Computed values

pristine RuAl(110), surface Ru atom (bonded to 6 Al and 4 Ru, and to O of the adsorbate; 0.1 Å above the adsorbate-free surface's top heavy atom) beside reacted MoO2Cl2 (split into Cl2MoO (on Al and Ru) and O (on Al and Ru)), coverage 1.00 per nm² by r2SCAN+rVV10 (remark: other products may be lower) -> Ru-Al bond length (min) 2.52 Å, maximum Ru–Al bond length 2.70 Å, min. Ru-Ru bond distance 2.84 Å, largest bond length d(Ru–Ru) 3.09 Å, length of the Ru-O bond to the adsorbed species 2.23 Å